compound	system	theory	remark	harmonic wavenumber (intensity-weighted mean) [cm-1]
α-cristobalite SiO$_{2}$(101) surface with 4.9 single silanol groups per nm²	band of the bend of CH bonded to two C and Hf (mixed with the C-C stretch of CH bonded to two C and Hf; the highest in wavenumber of 5 such; 2 modes per cell) at the reacting site before the step O-Hf(C5H5)(OH)2* + H2O → O-Hf(OH)3* + CpH (earlier: HfCp(NMe2)3 binds at O-H and loses NMe2 as HNMe2, then H2O replaces the grafted group's NMe2 with OH, releasing HNMe2 (twice)), 1.6 nm² cell	rev-vdW-DF2	such values missed their lab check in r2SCAN+rVV10	1426